PET-OMAD-S (machine-learned potential) gives Pb2ZrTiO6 (P4/mmm) (at 3 GPa) a volume of 13 Å³ per atom.

LDA predicts that NbMnB$_{4}$ (Pmmm, No. 47) ([010] axis strained uniaxially by +3%) has a density of states within about 0.4 eV of the Fermi level of 0.454 states/eV per atom and a largest spin moment on one atom of 1.759 μB.

SevenNet-l3i5 (machine-learned potential) gives LiInSnO$_{4}$ (Pmc2$_{1}$, No. 26) a lowest optical phonon at the zone centre (negative if imaginary) of 53.60 cm⁻¹.

PBE predicts that Ta3Nb3C4N2 (Pm) has a lattice constant a of 5.390 Å, a lattice constant b of 2.963 Å, a lattice constant c of 9.035 Å, a density of 10.33 g/cm³, a mean distance to the nearest neighbour of 2.124 Å and a β of the conventional cell of 90.01 °.

LDA predicts that W3SnSe3Te5 (Pm) (remark: doubtful: it includes the strain energy of another functional's geometry) has an energy of formation of -0.1 eV per atom.

HSE06@PBE gives Sr$_{3}$CdNb$_{2}$O$_{9}$ (P-3m1, No. 164) a computed band gap of 4.8 eV.

PBE+D3(BJ) gives W$_{4}$S$_{5}$Te$_{3}$ (Pm, No. 6) (P = 2 GPa) a computed band gap of 0.3 eV.

WC predicts that ZrTi$_{2}$MoSi$_{8}$ (C222, No. 21) has a computed band gap of 0.0 eV.

PBEsol predicts that Li2TaNbO6 (R3) (-1.5% uniaxial strain along [0001]) has an energy relative to the unstrained cell of 1.642 meV/atom and a uniaxial stress, positive in tension of -3.174 GPa.

B3LYP gives AgBiCl4 (C2/m) a computed band gap of 2.9 eV.

PBE+D3(BJ) predicts that InGa$_{2}$AlO$_{6}$ (R3, No. 146) ([1-100] axis strained uniaxially by -2.25%) (remark: doubtful) has a hole mass (harmonic mean over directions) of 1.408 m_e.

HSEsol predicts that La$_{3}$Si$_{2}$F (P-4m2, No. 115) (remark: doubtful: the step to a band edge, which was taken from another method's bands, may not hold here) has a computed band gap of 0.0 eV.